Computed values

[DFT-r2SCAN] tetragonal Sc4RuPd3 [P4/mmm, no. 123]: reflectance at a wavelength of 450 nm = 33 %, reflectance at a wavelength of 550 nm = 44 %, reflectance at a wavelength of 633 nm = 55 %, reflectance at a wavelength of 650 nm = 56 %
[DFT-r2SCAN] monoclinic Ba2CuGa2 [C2/m, no. 12]: reflectance at a wavelength of 450 nm = 46 %, reflectance at a wavelength of 550 nm = 47 %, reflectance at a wavelength of 633 nm = 47 %, reflectance at a wavelength of 650 nm = 48 %
[DFT-r2SCAN] trigonal Nb10Ge6B [P-31m, no. 162]: reflectance at a wavelength of 450 nm = 48 %, reflectance at a wavelength of 550 nm = 50 %, reflectance at a wavelength of 633 nm = 57 %, reflectance at a wavelength of 650 nm = 58 %
[DFT-r2SCAN] orthorhombic ZrIrB4 [Pbam, no. 55]: reflectance at a wavelength of 450 nm = 46 %, reflectance at a wavelength of 550 nm = 46 %, reflectance at a wavelength of 633 nm = 50 %, reflectance at a wavelength of 650 nm = 51 %